Calculated properties

TiSi2 (titanium disilicide) (P3_212, No. 153), point defect Ni_Si, 1/18 substitution / r²SCAN / substitution energy 1.46 eV
Al2O3 (aluminum oxide) (Pbcn, No. 60), point defect Au_Al, 1/16 substitution / mBEEF (remark: doubtful: it includes the strain energy of another functional's geometry) / substitution energy 10.38 eV
Y6As2PTe3 (P-1, No. 2), point defect Cl_Te (site 2 of 2), 1/9 substitution / LDA (remark: doubtful: it includes the strain energy of another functional's geometry) / substitution energy -0.29 eV
Zn4S3Se (P6_3mc, No. 186), point defect P_Se, 1/6 substitution / LDA (remark: doubtful: it includes the strain energy of another functional's geometry) / substitution energy 1.70 eV